| Crystal | Symmetry | Case | Theory | Remark | Result |
|---|---|---|---|---|---|
| O6 Pb2 Ti1 Zr1 | Pmm2 | -1.5% (001) biaxial strain | DFT-PBEsol | doubtful | reciprocal of the direction-averaged inverse hole effective mass 0.499 m_0 |
| tetragonal CaWO₄ | - | - | DD-PBE0 | - | computed minimum direct energy gap 6.426 eV |
| Fe1 Si2 Ti2 | P4/mbm | - | DFT-r2SCAN | - | density of states N(E) averaged over approximately EF ± 0.2 eV 0.444 states/eV per atom; spin polarisation near the Fermi level -19.72 %; maximum local spin moment 2.273 Bohr magnetons |
| Ba1 Cl6 Si1 | Fm3̄m | - | DFT-r2SCAN | - | ΔHf -1.69 eV/atom |
| Au3 Cu3 In5 Pd1 | P3m1 | - | DFT-HSE06 | - | volume 20.0 Å3/atom |
| Ag1 Ca2 S4 Sb1 | P2/m | - | DFT-PBEsol | - | computed band gap Eg 0.87 eV |
| B3 Ta1 | R3̄m | - | DFT-PBEsol | - | ΔHf -0.52 eV/atom |
| Al1 Ga1 Np1 | P3m1 | - | PET-OMat-S (machine-learned potential) | - | bulk modulus 82 GPa |